{"compound": "SnGeSi14", "space_group": "Amm2", "method": "PBEsol", "enthalpy of mixing ΔH_mix from the Pmm2 end members GeSi7 and SnSi7 [meV/atom]": 2.818}